MnCo2Pt (P4/mmm, #123) / DFT-PBEsol (remark: without LO-TO splitting) / highest-frequency Γ mode without LO–TO splitting: 262 cm-1
HfSnPtSe6 (R3), +1.2% biaxial strain in the (0001) plane / r²SCAN+D3(BJ) (remark: without LO-TO splitting) / highest-frequency Γ mode without LO–TO splitting: 225 cm-1
Ba3Al2MoO9 (P-3m1, #164), pressurized to 2 GPa / PET-OMAD-S (machine-learned potential) (remark: without LO-TO splitting) / highest-frequency Γ mode without LO–TO splitting: 735 cm-1
Lu2GeMoO8 (I-4, #82) / DFT-PBEsol (remark: without LO-TO splitting) / highest-frequency Γ mode without LO–TO splitting: 848 cm-1
AsSeCl (P3m1, #156), pressurized to 1 GPa / HSE06+D3 (remark: without LO-TO splitting) / highest-frequency Γ mode without LO–TO splitting: 293 cm-1
ordered In0.6Al0.4As0.2Sb0.8 (R3m, #160), (10-10)-plane biaxial strain: -1% / DFT-PBEsol (remark: without LO-TO splitting) / highest-frequency Γ mode without LO–TO splitting: 350 cm-1
TaNi2In (Fm-3m, #225) / DFT-HSE06 (remark: without LO-TO splitting) / highest-frequency Γ mode without LO–TO splitting: 196 cm-1
IrAg7 (Fm-3m, #225), (001) in-plane biaxial strain of +3%, no out-of-plane cell relaxation / DFT-r2SCAN (remark: without LO-TO splitting) / highest-frequency Γ mode without LO–TO splitting: 158 cm-1
ordered Hf0.2Zr0.8 (Immm, #71), (010)-plane biaxial strain: -2% / DFT-HSE06 (remark: without LO-TO splitting) / highest-frequency Γ mode without LO–TO splitting: 188 cm-1
Ga3Al2Bi3Sb2 (C2, #5), (001) in-plane biaxial strain of +2.4%, no out-of-plane cell relaxation / DFT-PBEsol (remark: without LO-TO splitting) / highest-frequency Γ mode without LO–TO splitting: 274 cm-1
ordered Ge2.5Si0.5N4 (R-3m, #166) / DFT-r2SCAN (remark: without LO-TO splitting) / highest-frequency Γ mode without LO–TO splitting: 877 cm-1
MnSnF6 (P-1), on the lattice of CuSnF6 / DFT-PBEsol (remark: without LO-TO splitting) / highest-frequency Γ mode without LO–TO splitting: 548 cm-1
ordered Mg0.25Cd0.5Zn0.25Te (R3m, #160) / HSE03 (remark: without LO-TO splitting) / highest-frequency Γ mode without LO–TO splitting: 266 cm-1
GePb5C2 (R3m, #160) / PET-MAD-S 1.6 (machine-learned potential) (remark: without LO-TO splitting) / highest-frequency Γ mode without LO–TO splitting: 642 cm-1
monoclinic WO3 (P2_1/c, #14) / DFT-PBEsol (remark: without LO-TO splitting) / highest-frequency Γ mode without LO–TO splitting: 1064 cm-1
La2ZrScGe2 (Immm), at 4 GPa / DFT-PBEsol (remark: without LO-TO splitting) / highest-frequency Γ mode without LO–TO splitting: 257 cm-1
PdCuAsS (P4/nmm, #129) / DFT-PBEsol (remark: without LO-TO splitting) / highest-frequency Γ mode without LO–TO splitting: 350 cm-1
Cd5S3SeTe (R3m) / MACE-MPA-0 (machine-learned potential) (remark: without LO-TO splitting) / highest-frequency Γ mode without LO–TO splitting: 264 cm-1
TaIr2B4 (Immm, #71), lattice parameters set to TaCo2B4 values / DFT-PBEsol (remark: without LO-TO splitting) / highest-frequency Γ mode without LO–TO splitting: 968 cm-1
C5P4 (R3c, #161) / rVV10 (remark: without LO-TO splitting) / highest-frequency Γ mode without LO–TO splitting: 1493 cm-1
RbLiTeI6 (P312, #149) / PBEsol+D3 (remark: doubtful: it relaxed to a cell whose proportions differ from the given one's by over 8%; without LO-TO splitting) / highest-frequency Γ mode without LO–TO splitting: 283 cm-1
NiV2Te4 (C2/m, #12) / MACE-MPA-0 (machine-learned potential) (remark: without LO-TO splitting) / highest-frequency Γ mode without LO–TO splitting: 218 cm-1
Ca2SSe (R-3m), +1.5% biaxial strain in the (0001) plane / DFT-PBEsol (remark: without LO-TO splitting) / highest-frequency Γ mode without LO–TO splitting: 259 cm-1
RuIr2Cu (P4/mmm, #123) / PET-OMat-S (machine-learned potential) (remark: without LO-TO splitting) / highest-frequency Γ mode without LO–TO splitting: 230 cm-1
Pb2Zn3S2Te3 (R3m, #160) / PET-OMat-S (machine-learned potential) (remark: without LO-TO splitting) / highest-frequency Γ mode without LO–TO splitting: 276 cm-1
WMo2Se2Te4 (P3m1, #156), (0001) in-plane biaxial strain of +2%, no out-of-plane cell relaxation / rVV10 (remark: without LO-TO splitting) / highest-frequency Γ mode without LO–TO splitting: 273 cm-1
Cs2HOCl (P2_1/m, #11) / r²SCAN+D3(BJ)-ATM (remark: without LO-TO splitting) / highest-frequency Γ mode without LO–TO splitting: 3769 cm-1
Li2BaTe2 (I4/mmm, #139) / MACE-MPA-0 (machine-learned potential) (remark: without LO-TO splitting) / highest-frequency Γ mode without LO–TO splitting: 331 cm-1
SrSiP (P4/nmm, #129) / DFT-PBEsol (remark: without LO-TO splitting) / highest-frequency Γ mode without LO–TO splitting: 517 cm-1
2H-NbSe2 (P63/mmc), +4.5% biaxial strain in the (0001) plane, other dimensions held / r²SCAN+D3(BJ) (remark: without LO-TO splitting) / highest-frequency Γ mode without LO–TO splitting: 263 cm-1
MgZn4SSe4 (I-4m2), +2% uniaxial strain along [001] / SevenNet-l3i5 (machine-learned potential) (remark: without LO-TO splitting) / highest-frequency Γ mode without LO–TO splitting: 318 cm-1
Ru5TiSi4 (P4/mmm, #123) / SevenNet-l3i5 (machine-learned potential) (remark: without LO-TO splitting) / highest-frequency Γ mode without LO–TO splitting: 367 cm-1